{"compound": "ordered NbAs0.5P0.5", "space_group": "Imm2", "method": "r2SCAN", "DOS within ~0.4 eV of EF [states/eV per atom]": 0.256}
{"compound": "TaMoS4", "space_group": "Cm", "method": "r2SCAN", "DOS within ~0.4 eV of EF [states/eV per atom]": 0.433}
{"compound": "ordered Ta0.5Nb0.5As0.5P0.5", "space_group": "Pmm2", "system": "superlattice with a 4 + 4 repeat", "method": "RPBE", "DOS within ~0.4 eV of EF [states/eV per atom]": 0.269}
{"compound": "ordered EuSe0.5Te0.5", "space_group": "P4/mmm", "method": "r2SCAN+rVV10", "DOS within ~0.4 eV of EF [states/eV per atom]": 0.714, "spin polarization near EF [%]": 82.61, "maximum atom-resolved spin moment [μB]": 6.533}